Simulation summary

DFT (PBEsol) gives the band of the skeletal bend at N bonded to two C and Si (mixed with the rock of CH3 bonded to C; one mode per cell) at the reacting site after the step O-SiMe3* + SiH2(NEt2)2 → O-SiH2(NEt2)* + SiMe3(NEt2) (earlier: SiMe3(NMe2) binds at O-H and loses NMe2 as HNMe2) on α-cristobalite SiO2(101) slab bearing 4.9 single silanols (≡Si-OH) per square nanometer of surface (1.6 nm² cell) (remark: not checked against measurements; the product may have lower forms; less sure, as it couples to atoms that were held) an integrated IR absorption intensity per cell, polarised along the surface normal of 19 km/mol.